Computed values

AuCu3 (P-6m2), neutral Au-on-Cu antisite (next to 12 Cu), 36-atom cell by GGA-PBE -> DOS within ~0.4 eV of EF 0.301 states/eV per atom
intermetallic Ni2AuCuSn4 (P2/m), Li(Ni) defect (next to 2 Cu and 6 Sn), substitution level 1/8 by r²SCAN -> DOS within ~0.4 eV of EF 0.389 states/eV per atom
(11-20) hexagonal FeSe surface (P63/mmc), thickness t = 5.7 Å by GGA-PBE (remark: doubtful) -> DOS within ~0.4 eV of EF 1.167 states/eV per atom
rocksalt ZrC, Ta(Zr) defect, substitution level 1/16 by GGA-PBEsol -> DOS within ~0.4 eV of EF 0.171 states/eV per atom
NbW2CN2 (P-6m2), As(N) defect, substitution level 1/8 by GGA-PBEsol -> DOS within ~0.4 eV of EF 0.276 states/eV per atom
intermetallic AgCuAl (P3m1), neutral Va(Cu) defect, 27-atom supercell by LAK (remark: doubtful: the k-mesh, or the interpolation on it, may be too coarse) -> DOS within ~0.4 eV of EF 0.289 states/eV per atom
ordered HfSe1.5Te0.5 (P-3m1), N(Se) defect (site 1 of 3), 16.7% N-doped by LDA -> DOS within ~0.4 eV of EF 0.398 states/eV per atom
rock-salt LaSb (Fm-3m), neutral Sb vacancy, 32-atom cell by PBE+D3(BJ) -> DOS within ~0.4 eV of EF 0.330 states/eV per atom
NbWGeSi3 (Pm) by GGA-PBEsol -> DOS within ~0.4 eV of EF 0.266 states/eV per atom
rutile RuO2 by GGA-PBE -> DOS within ~0.4 eV of EF 0.644 states/eV per atom
TiNbSi4 (titanium niobium silicide) (Pmma), Ga(Si) defect (site 1 of 4), 12.5% Ga-doped by RPBE (remark: doubtful: the average over energy may be far from the value at the Fermi level itself, and can even change the other way) -> DOS within ~0.4 eV of EF 0.315 states/eV per atom
YB2C2 (P4/mbm), La(Y) defect, substitution level 1/8 by r²SCAN -> DOS within ~0.4 eV of EF 0.172 states/eV per atom
NbSnS2 (P63/mmc), P substituting for S, 1 in 16 by r²SCAN (remark: doubtful) -> DOS within ~0.4 eV of EF 0.365 states/eV per atom
RuCuAl4 (R-3m), neutral Al vacancy (10-fold site), 24-atom cell by BLYP -> DOS within ~0.4 eV of EF 0.446 states/eV per atom
Ta3AlC2 (tantalum aluminum carbide) (P63/mmc), B(C) defect, substitution level 1/16 by GGA-PBE -> DOS within ~0.4 eV of EF 0.230 states/eV per atom
CoNi3Si8 (cobalt nickel silicide) (Cmmm), Ge(Si) defect (next to 2 Co, 2 Ni and 6 Si), 6.25% Ge-doped by GGA-PBEsol -> DOS within ~0.4 eV of EF 0.217 states/eV per atom
TiCo2NiSi5 (titanium cobalt nickel silicide) (Imm2), neutral Va(Si) defect (next to 3 Co, 1 Ni and 6 Si), 36-atom supercell by r2SCAN+rVV10 -> DOS within ~0.4 eV of EF 0.393 states/eV per atom
ZrPtSi2 (zirconium platinum silicide) (Pmn21) by r²SCAN -> DOS within ~0.4 eV of EF 0.319 states/eV per atom
CSi7 (P1), neutral Va(Si) defect (site 6 of 7), 32-atom supercell, -0.75% in-plane biaxial strain, (001)-oriented in the ordered crystal's frame by r²SCAN -> DOS within ~0.4 eV of EF 0.190 states/eV per atom
TaW2SnSe3S5 (P3m1), neutral Se vacancy (next to 3 W), 48-atom cell by r²SCAN -> DOS within ~0.4 eV of EF 0.304 states/eV per atom
Ti4Al2CN (P-3m1), Si(Al) defect, substitution level 1/8 by optB88-vdW -> DOS within ~0.4 eV of EF 0.422 states/eV per atom
beta1-NiZn by GGA-PBEsol -> DOS within ~0.4 eV of EF 0.357 states/eV per atom
intermetallic Ni3AgCu2Sn2 (Cmmm), Zn(Cu) defect (next to 8 Ni and 4 Sn), 25% Zn-doped by GGA-PBE -> DOS within ~0.4 eV of EF 0.448 states/eV per atom
Heusler VFe2Al by GGA-PBEsol -> DOS within ~0.4 eV of EF 0.314 states/eV per atom
ZrTi3N4 (Pm-3m), neutral Ti-on-Zr antisite, 32-atom cell by optB88-vdW -> DOS within ~0.4 eV of EF 0.444 states/eV per atom
ordered TiSTe0.5Se0.5, isolated sheet by LDA (remark: doubtful) -> DOS within ~0.4 eV of EF 0.505 states/eV per atom
Zr2W2C3 (zirconium tungsten carbide) (R3m), Cl(C) defect (site 2 of 3), substitution level 1/12 by r²SCAN -> DOS within ~0.4 eV of EF 0.359 states/eV per atom
Ti3C2Si (P63/mmc), P substituting for C, 1 in 16 by r²SCAN -> DOS within ~0.4 eV of EF 0.320 states/eV per atom
TiGeSi (P2) by GGA-PBE -> DOS within ~0.4 eV of EF 0.377 states/eV per atom
Ta2WCN2 (Pm) by LDA -> DOS within ~0.4 eV of EF 0.165 states/eV per atom
BaAl4 (I4/mmm), neutral Ba vacancy, 25-atom cell by GGA-PBEsol -> DOS within ~0.4 eV of EF 0.320 states/eV per atom
sudovikovite (PtSe2), +1.6% biaxial strain in the (0001) plane by GFN1-xTB (tight binding) -> DOS within ~0.4 eV of EF 0.432 states/eV per atom